We ran ωB97M-V/SMD//B3LYP-D4 on the third transition state in the aqueous cleavage of the Ta-O bond of TaO(OH)2-OTaO(OH)2 (a cluster model of Ta2O5) by oxalic acid (3 further explicit waters, etchant at 1 mol/L, a path on which the metal first binds the new group; at this point: 2 H transfers) and found that its Ta-O Wiberg bond order (bond to the leaving group) is 0.69, its intrinsic atomic orbital charge on the central Ta is 2.01 e and its intrinsic atomic orbital charge on the leaving O is -0.83 e.